Calculated properties

Calculations on the H-decorated V_As near the interface between Al2O3 and cation-terminated In0.5Ga0.5As(001) (2.0 Å into the In0.5Ga0.5As from interface 1, the upper cation-terminated (001) face of In0.5Ga0.5As against Al2O3) with HISS (remark: one site in one model; the passivant doesn't stay bonded at the defect; includes a wider rearrangement of the stack; its depth differs with its charge; the same calculation in HSE06 missed its lab check) yield an E(+4/+2) − EV, with EV of In0.5Ga0.5As of 0.03 eV and an E(+2/0) − EV, with EV of In0.5Ga0.5As of 0.35 eV.